CrNi6Sn (No. 123) was studied in PBEsol+SOC, where its magnetic moment per atom equals 0.2 μB per atom.
Within r²SCAN, Ga6P2AsSb3 (No. 156) (on the lattice of Al6P2AsSb3) is found to have a G_VRH of 39.70 GPa, a Young's modulus (Voigt–Reuss–Hill average) of 97.53 GPa, an elastic stiffness constant C11 of 116.2 GPa, an elastic stiffness constant C12 of 35.42 GPa, an elastic stiffness constant C13 of 23.33 GPa and an elastic stiffness constant C33 of 142.5 GPa.
Ta3Pb (No. 121) (-3% biaxial strain in the (110) plane) was studied in HSE06, where its calculated band gap equals 0.0 eV. In experiments on unstrained Ta3Pb (Pm-3n), the band gap is 0 eV (a metal, no gap).
HfOS (No. 198) (-3% uniaxial strain along [001]) was studied in PBEsol, where its min. optical phonon freq. at Γ (imag. as negative) equals 101.0 cm⁻¹, its orientationally averaged electronic relative permittivity εr,∞ equals 7.396 and its directionally averaged long-wavelength refractive index equals 2.720.
Sc2TaC2 (C2/c) was studied in HSE06 (remark: without LO-TO splitting), where its maximum zone-center phonon frequency (no LO-TO splitting) equals 718 cm⁻¹.
BaPt3Cu2 (P6/mmm) (-2.4% uniaxial strain along [0001]) was studied in mBEEF, where its calculated band gap equals 0.0 eV.
Within PBEsol+SOC, KMnAs (No. 129) (at 4.5 GPa) is found to have a magnetic moment per atom of 0.5 μB per atom.
TiSn2NbSe8 (P3m1) was studied in optB88-vdW, where its mean atomic volume equals 25 Å³ per atom.
Within MN12-SX, Cs3AsS4 (No. 217) is found to have a calculated direct band gap of 3.133 eV and a harmonic average of the effective mass of holes over crystal directions of 2.449 m_e.
Ti2PtNiSi2 (No. 160) was studied in PBEsol (remark: doubtful), where its ε(0) equals 26.
Within r²SCAN, Cs2PbHgCl6 (I4/mmm) is found to have a calculated band gap of 1.6 eV.
UAsTe (No. 129) (+1.5% biaxial strain in the (001) plane) was studied in r²SCAN (remark: doubtful; without LO-TO splitting), where its maximum zone-center phonon frequency (no LO-TO splitting) equals 176 cm⁻¹.
Within PBEsol, BaMgO2 (No. 123) is found to have a G_VRH of 49.19 GPa, a Young's modulus (Voigt–Reuss–Hill average) of 125.5 GPa, an elastic stiffness constant C11 of 150.3 GPa, an elastic stiffness constant C12 of 69.25 GPa, an elastic stiffness constant C13 of 56.07 GPa and an elastic stiffness constant C33 of 175.9 GPa.
Sn2VMo2S10 (No. 164) was studied in HSE06, where its calculated band gap equals 0.0 eV.
TlGeTe3 (No. 11) (at 0.5 GPa) was studied in PET-OMat-S (machine-learned potential) (remark: doubtful: the cells may differ in a second way, such as a distortion that only some of them made, so their differences needn't come from the stated change), where its mean atomic volume equals 31 Å³ per atom.
FeSO4 (No. 15) (on the lattice of CuSO4) was studied in HSE06, where its absorption edge at α = 10 μm⁻¹ equals 4.043 eV, its optical reflectance for 589 nm light equals 8.260 %, its refractive index at 589 nm equals 1.807, its optical extinction coefficient at a wavelength of 589 nm equals 0.000, its refractive index at 193 nm equals 1.685 and its optical extinction coefficient at a wavelength of 193 nm equals 0.004.
Within MS-PBEl, LuV2 (No. 191) (on the lattice of UV2) is found to have a density of states N(E) averaged over approximately EF ± 0.2 eV of 1.173 states/eV per atom and a mean Fermi velocity ⟨vF⟩ of 2.701 10⁵ m/s.
Within MACE-MPA-0 (machine-learned potential), La2PdZnSb2O2 (No. 115) is found to have a ΔEf of -1.9 eV per atom.
In5Ga2As2Sb5 (No. 160) (at 2 GPa) was studied in r²SCAN, where its mean atomic volume equals 30 Å³ per atom.
Within r2SCAN+rVV10, WNb3S7Te (No. 6) is found to have a density of states N(E) averaged over approximately EF ± 0.4 eV of 0.539 states/eV per atom.
Within PBEsol, Ta2AgO6 (No. 2) (remark: doubtful: a missing or small moment may come from starting with too little spin, or none) is found to have a density of states N(E) averaged over approximately EF ± 0.2 eV of 0.292 states/eV per atom.
Ag2HgGeTe4 (No. 31) was studied in HSE06, where its calculated band gap equals 0.3 eV.
Ir3PdNi4 (Pmm2) was studied in HSE06, where its calculated band gap equals 0.0 eV.
NbAs (I41md) (+2.25% shear strain between [100] and [001]) was studied in PBEsol, where its energy relative to the unstrained structure equals 1.986 meV per atom and its shear stress equals 1.848 GPa.
Within rev-vdW-DF2, ScInSe3 (No. 160) (on the lattice of YInSe3) is found to have a G_VRH of 14.80 GPa, a Young's modulus (Voigt–Reuss–Hill average) of 35.58 GPa, an elastic stiffness constant C11 of 62.34 GPa, an elastic stiffness constant C12 of 16.90 GPa and an elastic stiffness constant C13 of 6.02 GPa.
Cd3Be2Se4Te (No. 44) was studied in PBEsol, where its mean atomic volume equals 24 Å³ per atom.
Within r²SCAN, GdPtSi (No. 109) is found to have a magnetic moment per atom of 2.4 μB per atom.
Within SevenNet-l3i5 (machine-learned potential), Hf5MoCo4 (P4/mmm) is found to have an elastic stiffness constant C44 of 15.95 GPa, a Voigt-Reuss-Hill Poisson ratio ν_VRH of 0.429, a speed of sound (longitudinal, polycrystalline) of 3.957 km s⁻¹, a polycrystalline transverse sound velocity of 1.398 km s⁻¹ and a Debye temperature derived from elastic moduli of 186.6 K.
Within HSE06, AuAlGeSe4 (No. 82) is found to have a ΔEf of -0.5 eV per atom.
Y2Ni3RhB4C2 (No. 21) was studied in r²SCAN, where its density of states N(E) averaged over approximately EF ± 0.4 eV equals 0.280 states/eV per atom.
Ta2Mo5 (No. 166) was studied in MS0, where its ΔEf equals -0.1 eV per atom.
Ru3Ni2Cu (No. 99) (-2.25% biaxial strain in the (001) plane) was studied in r²SCAN, where its a equals 2.574 Å, its unit-cell parameter c equals 11.03 Å, its theoretical density equals 11.00 g cm⁻³, its mean distance to the closest neighbouring atom equals 2.536 Å, its minimum first-shell distance around Ni equals 2.490 Å and its maximum distance from Ni to its first-shell neighbors equals 2.578 Å.